Calculated properties

compound; system; method; remark; C 1s XPS peak position on a binding-energy scale zeroed at the adsorbate-free surface's vacuum level and calibrated with one measured line [eV]
amorphous SiO2 with 4.1 OH per nm²; "C atom (in C9H24HfN3; bonded to 3 H and C; one of 3 alike) of the adsorbed product of the step O-H* + Hf(NEtMe)4 → O-Hf(NEtMe)3* + HNEtMe, coverage 0.69 per nm²"; HSE06 ΔSCF on r2SCAN+rVV10 geometries; "its lab check passed, but had no case like this; one small patch, and a learned potential made the glass; the surface is metastable, as it has a lower form; the product may have lower forms"; 290.28